orthorhombic CoScSi [Pnma] by DFT-PBEsol -> volumetric mass density 5.16 g cm⁻³, DOS(E_F) 0.50 per eV per atom
monoclinic Na2Ba2O6 [C2/m] by DFT-r2SCAN -> volumetric mass density 4.53 g cm⁻³, energy above the convex hull of competing phases 18 meV atom⁻¹, cohesive energy 4.04 eV/atom
tetragonal Sr2RbI5 [I4/mcm] by DFT-PBEsol -> volumetric mass density 4.74 g cm⁻³, energy above the convex hull of competing phases 13 meV atom⁻¹; vs experiment: Sr2RbI5 (P21/c): density = 4.55 g/cm³ (single crystal, 2.5% Eu-doped)
trigonal TiNiTe2 [P3m1] by DFT-r2SCAN -> volumetric mass density 6.08 g cm⁻³, cohesive energy 4.21 eV/atom